DFT results

Crystal & System & Functional & Remark & Result \\
\hline
formation of [Ga(CH₄N₂O)(H₂O)₅]³⁺ from [Ga(H₂O)₆]³⁺ and CH₄N₂O in water with loss of H₂O & ligand, in any protonation state: urea & DLPNO-CCSD(T)/CBS//B3LYP-D4 plus ωB97M-V/SMD solvation with no outer waters & the same calculation in ωB97M-V/SMD missed its lab check; the method's mean absolute error on like measurements is 9.5 log units & lg K for complex formation at 25 °C 2.8 \\
binding of the NO₃⁻ anion to [Ni(H₂O)₆]²⁺ yielding [Ni(NO₃)(H₂O)₅]⁺ + H₂O in water & ligand, in any protonation state: nitrate & ωB97M-V/C-PCM//B3LYP-D4 with no outer waters & the same calculation in ωB97M-V/SMD missed its lab check & lg K for complex formation at 25 °C 5.4 \\
aqueous-phase conversion of [La(H₂O)₉]³⁺ to [La(HPO₄)(H₂O)₈]⁺ by uptake of HPO₄²⁻ and loss of H₂O & ligand, in any protonation state: phosphate & ωB97M-V/C-PCM//B3LYP-D4 with no outer waters & the same calculation in ωB97M-V/SMD missed its lab check & lg K for complex formation at 25 °C 21.9 \\
[Pb(H₂O)₆]²⁺ + HPO₄²⁻ = [Pb(HPO₄)(H₂O)₃] + 3 H₂O (aqueous) & ligand, in any protonation state: phosphate & ωB97M-V/C-PCM//B3LYP-D4 with no outer waters & the same calculation in ωB97M-V/SMD missed its lab check & lg K for complex formation at 25 °C 23.4 \\
the aqueous equilibrium [Ru(H2O)6]³⁺ + C2H3N3 ⇌ [Ru(C2H3N3)(H2O)5]³⁺ + H2O & ligand, in any protonation state: 1,2,4-triazole & PBE0-D3(BJ)/SMD//B3LYP-D4 with 12 explicit outer waters & the same calculation in ωB97M-V/SMD missed its lab check; the method's mean absolute error on like measurements is 2.2 log units & lg K for complex formation at 25 °C 6.8 \\
ligand exchange reaction [Co(H₂O)₆]³⁺ + C₆H₄N₃⁻ → [Co(C₆H₄N₃)(H₂O)₅]²⁺ + H₂O in water & ligand, in any protonation state: benzotriazole & r2SCAN-D4/SMD//B3LYP-D4 with 12 explicit outer waters & the same calculation in ωB97M-V/SMD missed its lab check; the method's mean absolute error on like measurements is 1.9 log units; a ligand is largely a radical, so the oxidation state is only formal; a species' energy may be somewhat high, as it was relaxed in another filling of its open shell & lg K for complex formation at 25 °C -5.6 \\
[Pd(H₂O)₄]^2+ + C₃H₄N₂ <=> [Pd(C₃H₄N₂)(H₂O)₃]^2+ + H₂O (aqueous) & ligand, in any protonation state: imidazole & ωB97M-V/SMD//B3LYP-D4 with no outer waters & this method missed its lab check; the method's mean absolute error on like measurements is 8.1 log units & lg K for complex formation at 25 °C 12.9; standard Gibbs energy of reaction (Δ_rG°) at 25 °C -73.9 kJ/mol \\
ligand exchange reaction [La(H₂O)₉]³⁺ + H₂PO₄⁻ → [La(H₂PO₄)(H₂O)₈]²⁺ + H₂O in water & ligand, in any protonation state: phosphate & ωB97M-V/SMD//B3LYP-D4 with no outer waters & this method missed its lab check; the method's mean absolute error on like measurements is 8.1 log units & lg K for complex formation at 25 °C 4.1; standard Gibbs energy of reaction (Δ_rG°) at 25 °C -23.1 kJ/mol \\
aqueous equilibrium [Sc(H2O)7]³⁺ + Cl⁻ ⇌ [ScCl(H2O)7]²⁺ & - & PBE0-D3(BJ)/SMD//B3LYP-D4 with no outer waters & the same calculation in ωB97M-V/SMD missed its lab check; the method's mean absolute error on like measurements is 8.8 log units & lg K for complex formation at 25 °C 6.3 \\
aqueous ligand substitution [WF₆(H₂O)] + F⁻ → [WF₇]⁻ + H₂O & - & ωB97M-V/SMD//B3LYP-D4 with no outer waters & this method missed its lab check; the method's mean absolute error on like measurements is 8.1 log units & lg K for complex formation at 25 °C 24.6; standard Gibbs energy of reaction (Δ_rG°) at 25 °C -140.4 kJ/mol \\
the aqueous equilibrium [Ni(H2O)6]²⁺ + HPO4²⁻ ⇌ [Ni(HPO4)(H2O)5] + H2O & ligand, in any protonation state: phosphate & ωB97M-V/SMD//B3LYP-D4 with 12 explicit outer waters & this method missed its lab check; the method's mean absolute error on like measurements is 1.8 log units & lg K for complex formation at 25 °C 4.9; standard Gibbs energy of reaction (Δ_rG°) at 25 °C -28.0 kJ/mol \\
[Ba(H₂O)₉]²⁺ + C₃H₂O₄²⁻ = [Ba(C₃H₂O₄)(H₂O)₆] + 3 H₂O (aqueous) & ligand, in any protonation state: malonate & r2SCAN-D4/SMD//B3LYP-D4 with 12 explicit outer waters & the same calculation in ωB97M-V/SMD missed its lab check; the method's mean absolute error on like measurements is 1.9 log units & lg K for complex formation at 25 °C 1.5 \\
[Mg(H₂O)₆]²⁺ + C₂H₆O₇P₂²⁻ = [Mg(C₂H₆O₇P₂)(H₂O)₄] + 2 H₂O (aqueous) & ligand, in any protonation state: 1-hydroxyethane-1,1-diphosphonate & PBE0-D3(BJ)/SMD//B3LYP-D4 with 12 explicit outer waters & the same calculation in ωB97M-V/SMD missed its lab check; the method's mean absolute error on like measurements is 2.2 log units & lg K for complex formation at 25 °C 8.1 \\
the aqueous equilibrium [Pd(H2O)4]²⁺ + NH3 ⇌ [Pd(NH3)(H2O)3]²⁺ + H2O & - & PBE0-D3(BJ)/SMD//B3LYP-D4 with no outer waters & the same calculation in ωB97M-V/SMD missed its lab check; the method's mean absolute error on like measurements is 8.8 log units & lg K for complex formation at 25 °C 16.2 \\
the aqueous equilibrium [Fe(H2O)6]³⁺ + C3H3N2⁻ ⇌ [Fe(C3H4N2)(OH)(H2O)4]²⁺ + H2O & ligand, in any protonation state: pyrazole & PBE0-D3(BJ)/SMD//B3LYP-D4 with 12 explicit outer waters & the same calculation in ωB97M-V/SMD missed its lab check; the method's mean absolute error on like measurements is 2.2 log units & lg K for complex formation at 25 °C 13.2 \\
reaction [Ir(H₂O)₆]³⁺ + Cl⁻ ⇌ [IrCl(H₂O)₅]²⁺ + H₂O in aqueous solution & - & PBE0-D3(BJ)/SMD//B3LYP-D4 with 12 explicit outer waters & the same calculation in ωB97M-V/SMD missed its lab check; the method's mean absolute error on like measurements is 2.2 log units & lg K for complex formation at 25 °C 3.7 \\